| Formula | Space group | Case | Functional | Remark | Result |
|---|---|---|---|---|---|
| tetragonal K$_2$ZnSiS$_4$ | I$\bar{4}$, #82 | - | r²SCAN | without LO-TO splitting | highest zone-center phonon 507 cm-1 |
| tetragonal BaMgAg$_2$Al | I$\bar{4}$m2, #119 | - | r²SCAN | - | density of states within about 0.2 eV of the Fermi level 0.535 states/eV per atom; Drude plasma energy (mean over directions) 4.736 eV; Drude plasma energy (in the basal plane) 5.330 eV; Drude plasma energy (along c) 3.234 eV; resistivity times mean free path, ρλ (mean over directions) 15.28 10⁻¹⁶ Ω m²; resistivity times mean free path, ρλ (in the basal plane) 12.14 10⁻¹⁶ Ω m² |
| orthorhombic Sr$_2$PtAuZn$_2$Si$_4$ | C222, #21 | - | r²SCAN | - | density 7.164 g/cm³; mean distance to the nearest neighbour 2.624 Å; lattice constant a 6.022 Å; lattice constant b 10.35 Å; lattice constant c 6.025 Å; mean distance from Au to its 4 nearest neighbours 2.600 Å |
| tetragonal SrAl$_2$Te$_4$ | I422, #97 | biaxial ε$_∥$ = -0.75%, (001) plane | WC | - | energy relative to the unstrained cell 0.679 meV/atom; mean in-plane stress, positive in tension -0.447 GPa |